First-principles data

PET-OMAD-S (machine-learned potential) predicts that the (101) surface of Zr2Ir (space group I4/mcm) (6.4 Å film) has a γ$_{surf}$ of 1.85 J m⁻².
PET-OMAD-S+D3(BJ) (machine-learned potential) gives an antimony dopant on a tin site (Sb$_{Sn}$) (site 2 of 2) in orthorhombic tin dioxide (SnO$_{2}$) (space group Cmmm) (under +1% of biaxial strain in the (110) plane, 1 in 8) a substitution energy of 1.58 eV.
WC gives tetragonal InLiO (space group P4/mmm) an electronic density of states near the Fermi level (within about 0.2 eV) of 0.143 states/eV per atom.
PBEsol gives a (010)-oriented orthorhombic HfZrTiN$_{3}$ surface (space group Imm2) (6.7 Å film) an average nearest-neighbor distance of 2.142 angstrom, a z$_{max}$ − z$_{min}$ of the slab's atomic positions of 4.607 angstrom and a minimum interatomic distance of 2.023 angstrom.
PBE+D3 predicts that a neutral phosphorus-site vacancy (V$_{P}$) in triclinic Ca$_{2}$Be$_{4}$As$_{3}$P (space group P1) (50-atom cell, from the pure elements) (remark: doubtful: it includes the strain energy of another functional's geometry) has an energy of formation of 4.08 eV.
PBEsol gives tetragonal YInGa$_{4}$Sc$_{2}$N$_{8}$ (space group I$\bar{4}$m2) a heat of formation of -0.83 eV/atom.
PBE0@PBE predicts that Ba2Li2CS (space group P-6m2) has a calculated minimum direct band gap of 1.923 eV.
rVV10 predicts that tetragonal ordered Sn$_{0.5}$Ge$_{0.5}$O (space group P4/nmm) has a lattice parameter a of 3.778 angstrom and a c-axis length of 9.432 angstrom.
vdW-DF2 predicts that the (11$\bar{2}$0) face of hexagonal cesium nickel chloride (CsNiCl$_{3}$) (space group P6$_{3}$/mmc) (14.2 Å film) (remark: doubtful: it includes the strain energy of another functional's geometry) has a γ$_{surf}$ of 0.38 J m⁻².
SCAN predicts that Cs3HF2 (space group Immm) (remark: doubtful) has a CBM effective mass of 0.68 m0.
MACE-MPA-0 (machine-learned potential) gives GeSi3 (space group C2/m) an atomic volume of 21.1 Å3/atom.
PBEsol gives YTi2S4I (space group P4/mmm) an atomic volume of 24.6 Å3/atom.
r2SCAN predicts that a neutral carbon interstitial (C$_{i}$) in orthorhombic Si$_{4}$C$_{3}$Ge (space group Amm2) (48-atom cell, from the pure elements) has an energy of formation of 1.97 eV.
PBE gives the (110) surface of Fe2CoAl (space group P4/mmm) (5.7 Å film) a total magnetic moment per atom of 1.58 Bohr magnetons per atom.
PBEsol predicts that neutral antisite phosphorus on the arsenic sublattice (P$_{As}$) in tetragonal ordered InP$_{0.5}$As$_{0.5}$ (space group I$\bar{4}$2d) (32-atom cell, from the pure elements) has an energy of formation of 0.00 eV.
PBEsol gives a (11$\bar{2}$0)-oriented rhombohedral Hf$_{2}$CoAuSn$_{2}$ surface (space group R3m) (8.8 Å film) a γ$_{surf}$ of 1.93 J m⁻².